Calculated properties

[MS2] trigonal AlBNP (space group No. 156), (11-20) facet, d_slab = 9.5 Å (remark: doubtful: it includes the strain energy of another functional's geometry): surface formation energy = 1.4 J/m²
[LDA] orthorhombic Zr2HfCN2 (space group No. 44), (010) facet, d_slab = 4.6 Å (remark: doubtful: it includes the strain energy of another functional's geometry): surface formation energy = 2.1 J/m²
[PBEsol] Li3Ga2 (space group R-3m), (11-20) surface, 8.7 Å film: surface formation energy = 0.8 J/m²
[LDA] orthorhombic gold sesquioxide (Au2O3) (space group No. 43), (010) facet, d_slab = 6.4 Å (remark: doubtful: it includes the strain energy of another functional's geometry): surface formation energy = 1.6 J/m²
[PBEsol] TiO2-II (space group Pbcn), (100) surface, 9.1 Å film: surface formation energy = 1.3 J/m²; vs measured: TiO2 (rutile, P42/mnm): mean surface energy = 2.2 J/m² (anhydrous surface)
[rigid-ion Morse (force field)] MgZnO2 (space group P4/mmm), (110) surface, 10.6 Å film: surface formation energy = 1.1 J/m²
[LDA] monoclinic SnGeSb2Te5 (space group No. 8), (010) facet, d_slab = 12.4 Å (remark: doubtful: it includes the strain energy of another functional's geometry): surface formation energy = 0.3 J/m²
[PET-OMat-S (machine-learned potential)] orthorhombic PdPtFe2 (space group No. 47), (110) facet, d_slab = 4.4 Å: surface formation energy = 1.6 J/m²